DFT results

Task: estimate the LDA result for an AbA CaC AbA BcB CaC AbA-stacked 6-layer WS2 (site letters run upward through the stack, cations lowercase and anions uppercase) (remark: not checked against measurements).
Answer: interplanar spacing across the van der Waals gap between layers 1 and 2 from the bottom 2.936 Å, interplanar spacing across the van der Waals gap between layers 2 and 3 from the bottom 2.942 Å, interplanar spacing across the van der Waals gap between layers 3 and 4 from the bottom 2.942 Å, interplanar spacing across the van der Waals gap between layers 4 and 5 from the bottom 2.940 Å and interplanar spacing across the van der Waals gap between layers 5 and 6 from the bottom 2.934 Å